Simulation summary

We ran r²SCAN+rVV10 on a (11-2)-oriented surface of IrGe4As3 (P1, triclinic) (remark: may be polar) and found that its surface energy is 1.19 J/m².

We ran r²SCAN on a (10-10)-oriented surface of Mg3Nd6GeSe14 (P3, trigonal) and found that its surface energy is 0.64 J/m².

When a (100)-oriented surface of AgK12Rb12O6Cl11 (C2, monoclinic) is calculated with r²SCAN+rVV10, the surface energy is 0.28 J/m².

When a (0001)-oriented surface of AlRe3HfSc (P-3m1, trigonal) is calculated with r²SCAN, the surface energy is 2.14 J/m².

We ran r²SCAN on the (001) surface of ZrZnGa2 (I4/mmm) and found that its surface energy is 1.22 J/m².

When a (010)-oriented surface of ordered In0.25Al0.75N (Pmn21, orthorhombic) is calculated with r²SCAN, the surface energy is 1.97 J/m².

We ran r²SCAN on a (001)-oriented surface of Sr3CsGe4 (Pmmn, orthorhombic) and found that its surface energy is 0.06 J/m².

We ran r²SCAN on a (100)-oriented surface of ordered Mg0.75Zn0.25O (Pm-3m, cubic) and found that its surface energy is 1.02 J/m².

We ran r²SCAN on a (100)-oriented surface of Ru3MnTi2Si2 (P-4m2, tetragonal) and found that its surface energy is 2.32 J/m².

When the (130) surface of NiAl2GeO6 (Pna21) is calculated with r²SCAN+U, the surface energy is 1.57 J/m².

We ran r²SCAN on a (110)-oriented surface of alpha-PbO2-type GeO2 (Pbcn, orthorhombic) and found that its surface energy is 1.44 J/m².

When a (110)-oriented surface of ZrYN2 (P4/nmm, tetragonal) is calculated with r²SCAN, the surface energy is 1.24 J/m².

We ran r²SCAN on a (10-14)-oriented surface of Sn5Ga3Co8Ta8Li3 (R3m, rhombohedral) (spin-paired calculation) (remark: may be polar) and found that its surface energy is 2.31 J/m².

We ran r²SCAN+rVV10 on the (01-15) surface of CdZnTeSe (R3m) (remark: may be polar) and found that its surface energy is 0.61 J/m².

When a (001)-oriented surface of ordered Cd0.5Zn0.5P2 (P41, tetragonal) is calculated with r²SCAN, the surface energy is 0.55 J/m².

When a (0001)-oriented surface of Nb3ScO6 (P6322, hexagonal) is calculated with r²SCAN (remark: may be polar), the surface energy is 2.19 J/m².

We ran r²SCAN on a (112)-oriented surface of Ba4P2S (I-42d, tetragonal) and found that its surface energy is 0.55 J/m².

We ran r²SCAN on the (100) surface of Cd15Zn16HfSiTe31 (Cm) and found that its surface energy is 0.28 J/m².

When a (100)-oriented surface of RhAlGa2O6 (P21/m, monoclinic) is calculated with r²SCAN, the surface energy is 0.92 J/m².

When a (211)-oriented surface of Ga2ZnGeAs4 (I-42m, tetragonal) is calculated with r²SCAN+rVV10, the surface energy is 0.92 J/m².

We ran r²SCAN on the (111) surface of Tm (Fm-3m) and found that its surface energy is 1.13 J/m².

We ran r²SCAN+rVV10 on a (10-14)-oriented surface of DyRbS2 (R-3m, rhombohedral) and found that its surface energy is 0.52 J/m².

When a (101)-oriented surface of VTlNa2O4 (I-42m, tetragonal) (alternate slab termination) is calculated with r²SCAN (remark: may be polar), the surface energy is 0.57 J/m².

We ran r²SCAN on the (101) surface of Li4La2BeSiO8 (P-42m) and found that its surface energy is 0.86 J/m².

We ran LDA on a (0001)-oriented surface of Cu2Te (P-3m1, trigonal) and found that its surface energy is 0.15 J/m².

We ran r²SCAN on the (10-10) surface of Bi6IrO12 (R-3) and found that its surface energy is 0.37 J/m².

We ran GGA-PBEsol on a (21-31)-oriented surface of Pt7OsRu8VSc15 (R3m, rhombohedral) and found that its surface energy is 2.10 J/m².

We ran r²SCAN on a (10-1)-oriented surface of Ba12Sr4Ca7GeMo8O48 (Cm, monoclinic) (remark: perhaps lowered by a distortion) and found that its surface energy is 1.04 J/m².

When a (210)-oriented surface of ordered In0.25Ga0.75Sb (Pmn21, orthorhombic) is calculated with r²SCAN, the surface energy is 0.44 J/m².

We ran r²SCAN+D4 on the (01-14) surface of GeSi4H2 (P-3m1) (remark: may be polar) and found that its surface energy is 0.97 J/m².

We ran r²SCAN+rVV10 on the (211) surface of Sr2ZnGe2OSe6 (P-421m) and found that its surface energy is 0.58 J/m².

When a (110)-oriented surface of Al3Y2La3O12 (Ia-3d, cubic) is calculated with GGA-PBEsol, the surface energy is 1.85 J/m².